Simulation summary

Q: What does r2SCAN give for Cu2MgIn2S5 [No. 8]?
A: The volumetric mass density is 4.18 g/cc, the energy above the convex hull of competing phases is 23 meV per atom and the cohesive energy is 3.72 eV atom⁻¹.

Q: What does r2SCAN give for Zr3C2N [No. 164]?
A: The net spin moment is 0.0 μB per atom.

Q: What does HSE06 give for Y2(SeO4)3 (yttrium selenate) [No. 60]?
A: The volume per atom is 18 Å³ per atom.

Q: What does r2SCAN give for the (112) surface of NdAuGa3 [I4mm]?
A: The r2SCAN E_ads(H2, molecular) is -0.20 eV.

Q: What does r²SCAN+rVV10 give for As3Te4 [No. 166]?
A: The volumetric mass density is 6.51 g/cc, the energy above the convex hull of competing phases is 79 meV per atom, the cohesive energy is 2.67 eV atom⁻¹ and the density of states at the Fermi energy is 0.49 per eV per atom.

Q: What does a search for surface states (r²SCAN+rVV10) give for AgCdInS3 [I-42d] (remark: may differ on a face or cut of like energy)?
A: The theoretical part of the energy gap Eg taken up by surface states is 0.00 eV, the theoretical band gap narrowing due to occupied surface states is 0.00 eV and the theoretical extension of empty surface states into the gap from the conduction band edge is 0.00 eV.

Task: estimate the r²SCAN+D4 result for Sb3Se4 [No. 166].
Answer: volume per atom 27 Å³ per atom

Task: estimate the r2SCAN result for WMn16Rh15Si16 [No. 8].
Answer: heat of formation -0.7 eV atom⁻¹

Q: What does r2SCAN give for the (111) surface plane of NbFeSb (niobium iron antimonide) [No. 216] (NSP calculation) (remark: may be polar)?
A: The surface energy σ is 2.1 J/m^2.

Q: What does r²SCAN+rVV10 give for TlEr3Te2 [No. 12]?
A: The G is 34 GPa and the Young's modulus is 87 GPa.

Task: estimate the r²SCAN+U result for WMoO4 [Cmmm].
Answer: G 100 GPa and Young's modulus 261 GPa

Task: estimate the r²SCAN with the RPA's correction result for V_{Al}^{×} in GaAlSb2 [No. 115].
Answer: aluminum vacancy energy E_vac with the random-phase approximation (RPA) correction 3.38 eV

Task: estimate the r2SCAN result for Sc6SeS3 [No. 11].
Answer: heat of formation -1.6 eV atom⁻¹

Task: estimate the r2SCAN result for Nb6AuIn [Pm-3].
Answer: net spin moment 0.0 μB per atom

Q: What does r²SCAN+rVV10 give for Cu2CdGeTe3Se(10-1) surface [No. 8] (remark: may be polar)?
A: The surface energy σ is 0.5 J/m^2.

Q: What does PBEsol give for CoPSe (cobalt phosphoselenide) [No. 61]?
A: The volumetric mass density is 6.56 g/cc and the energy above the convex hull of competing phases is -49 meV per atom.
Experiment gives it a density of 6.39 g/cm³ (pararammelsbergite type, 298 K, X-ray density).

Q: What does r2SCAN give for Y2Mo3O12 [Pba2]?
A: The formation energy of a surface O vacancy is 4.35 eV.

Q: What does r2SCAN give for MgHfIr2(110) surface [No. 225]?
A: The work function is 4.4 eV.

Task: estimate the r2SCAN result for La3Mg4Si4 [No. 71].
Answer: volume per atom 23 Å³ per atom

Q: What does the study of a defect (r²SCAN+rVV10, along one configuration coordinate) give for As_{S} in SO2F2 (sulfuryl fluoride) [No. 92]?
A: The full width at half-maximum (FWHM) of the defect-related PL band at 300 K is 0.63 eV and the Huang–Rhys parameter S of the defect center is 14.7.

Task: estimate the LDA result for Ni2Ge (dinickel germanide) [No. 62].
Answer: volume per atom 11 Å³ per atom

Task: estimate the r2SCAN result for V4SiC3 [No. 194].
Answer: heat of formation -0.6 eV atom⁻¹

Task: estimate the r²SCAN+rVV10 result for IrCd7Zn8Sn16Sb32 [No. 81].
Answer: volume per atom 32 Å³ per atom

Q: What does r²SCAN+rVV10 give for the (110) surface of Zn2TeSe [I-42d]?
A: The surface energy σ is 0.5 J/m^2.